AgAlGe2O6 in C2/c, interstitial O by r2SCAN with HSE06 band edges (remark: further charges may be stable) → number of unpaired electrons in the 0 charge state 0.00, number of unpaired electrons in the -1 charge state 1, number of unpaired electrons in the -2 charge state 0.00
Ba2FO3Sc in I4mm, point defect V_F by r2SCAN with HSE06 band edges → number of unpaired electrons in the +1 charge state 0.00, number of unpaired electrons in the 0 charge state 1, number of unpaired electrons in the -1 charge state 0.00
cotunnite-type calcium fluoride, point defect O_F, site 4c at 0.48 0.25 0.84 by r2SCAN with HSE06 band edges → number of unpaired electrons in the +2 charge state 1, number of unpaired electrons in the +1 charge state 0.00, number of unpaired electrons in the 0 charge state 1, number of unpaired electrons in the -1 charge state 0.00
Al2CS in P-4m2, point defect C_S by r2SCAN with HSE06 band edges → number of unpaired electrons in the 0 charge state 2, number of unpaired electrons in the -1 charge state 1
La3CuGeS7 in P63, Zr on La's site by r2SCAN with HSE06 band edges (remark: further charges may be stable) → number of unpaired electrons in the +1 charge state 0.00, number of unpaired electrons in the 0 charge state 1, number of unpaired electrons in the -3 charge state 0.00
Ba4Sb4Ti in P4_2/nmc, point defect K_Ba by r2SCAN+rVV10 with HSE06 band edges → number of unpaired electrons in the 0 charge state 1, number of unpaired electrons in the -1 charge state 0.00
ordered Cd0.5Zn0.5S in Pna2_1, point defect S_Cd by r2SCAN with HSE06 band edges → number of unpaired electrons in the +2 charge state 0.00, number of unpaired electrons in the +1 charge state 1, number of unpaired electrons in the 0 charge state 0.00, number of unpaired electrons in the -1 charge state 1, number of unpaired electrons in the -2 charge state 0.00
Hf3N2O3 in Cm, point defect Hf_i by r2SCAN with HSE06 band edges → number of unpaired electrons in the +4 charge state 0.00, number of unpaired electrons in the +3 charge state 1, number of unpaired electrons in the +2 charge state 0.00, number of unpaired electrons in the +1 charge state 1, number of unpaired electrons in the 0 charge state 0.00, number of unpaired electrons in the -1 charge state 1
B2CaLi4O6 in Pnnm, point defect Ca_Li, site 4g at 0.17 0.45 0 by r2SCAN with HSE06 band edges → number of unpaired electrons in the +1 charge state 0.00, number of unpaired electrons in the 0 charge state 1, number of unpaired electrons in the -1 charge state 0.00
Cd2HgS3 in Cmc2_1, point defect N_S, site 8b at 0.17 0.34 0.12 by r2SCAN+rVV10 with HSE06 band edges → number of unpaired electrons in the +2 charge state 1, number of unpaired electrons in the +1 charge state 0.00, number of unpaired electrons in the -1 charge state 0.00
chalcopyrite cadmium silicon arsenide in I-42d, point defect V_As by r2SCAN with HSE06 band edges → number of unpaired electrons in the +1 charge state 0.00, number of unpaired electrons in the 0 charge state 1, number of unpaired electrons in the -1 charge state 0.00
B4 magnesium selenide, point defect Sc_Mg by r2SCAN+rVV10 with HSE06 band edges (remark: further charges may be stable) → number of unpaired electrons in the +1 charge state 0.00, number of unpaired electrons in the 0 charge state 1
MgSe2O5 in Pbcn, C on O's site, site 4c at 0 0.43 0.25 by r2SCAN with HSE06 band edges (remark: further charges may be stable) → number of unpaired electrons in the +2 charge state 0.00, number of unpaired electrons in the +1 charge state 1, number of unpaired electrons in the 0 charge state 0.00, number of unpaired electrons in the -2 charge state 0.00
zirconium dioxide in P4_2/nmc, point defect Nb_Zr by r2SCAN with HSE06 band edges → number of unpaired electrons in the +1 charge state 0.00, number of unpaired electrons in the 0 charge state 1, number of unpaired electrons in the -1 charge state 2
sulphur hexafluoride in C2/m, point defect V_F, site 4i at 0.07 0 0.29 by r2SCAN+rVV10 with HSE06 band edges → number of unpaired electrons in the +1 charge state 0.00, number of unpaired electrons in the 0 charge state 1, number of unpaired electrons in the -1 charge state 0.00
CdCu2SSnTe3 in Cm, point defect V_Sn by r2SCAN+rVV10 with HSE06 band edges → number of unpaired electrons in the -1 charge state 1, number of unpaired electrons in the -2 charge state 2
Ga5P3Se3 in Pmm2, P on Ga's site, site 1a at 0 0 0 by r2SCAN with HSE06 band edges (remark: further charges may be stable) → number of unpaired electrons in the +1 charge state 1, number of unpaired electrons in the 0 charge state 0.00, number of unpaired electrons in the -1 charge state 1, number of unpaired electrons in the -2 charge state 0.00
diamond-cubic Ge in Fd-3m, interstitial Mo by r2SCAN with HSE06 band edges → number of unpaired electrons in the +1 charge state 1
MgSiAsP in I212121, Mg vacancy by r2SCAN with HSE06 band edges (remark: further charges may be stable) → number of unpaired electrons in the +2 charge state 0.00, number of unpaired electrons in the +1 charge state 1, number of unpaired electrons in the 0 charge state 0.00, number of unpaired electrons in the -1 charge state 1, number of unpaired electrons in the -2 charge state 0.00
indium gallium zinc oxide in R3m, point defect Ca_In by r2SCAN with HSE06 band edges (remark: further charges may be stable) → number of unpaired electrons in the 0 charge state 1, number of unpaired electrons in the -1 charge state 0.00
stannite-type CZTSe, point defect V_Sn by r2SCAN with HSE06 band edges → number of unpaired electrons in the +2 charge state 0.00, number of unpaired electrons in the +1 charge state 1, number of unpaired electrons in the 0 charge state 0.00, number of unpaired electrons in the -2 charge state 0.00
AuCl in I41/amd, interstitial H by r2SCAN+rVV10 with HSE06 band edges → number of unpaired electrons in the +1 charge state 0.00, number of unpaired electrons in the 0 charge state 1, number of unpaired electrons in the -1 charge state 0.00
titania-B, point defect Cl_O, site 4i at 0.13 0 0.5 by r2SCAN with HSE06 band edges (remark: further charges may be stable) → number of unpaired electrons in the +1 charge state 0.00, number of unpaired electrons in the 0 charge state 1
MgO10P2Ti2 in P2_1/c, point defect H_i by r2SCAN with HSE06 band edges (remark: further charges may be stable) → number of unpaired electrons in the +1 charge state 0.00, number of unpaired electrons in the 0 charge state 1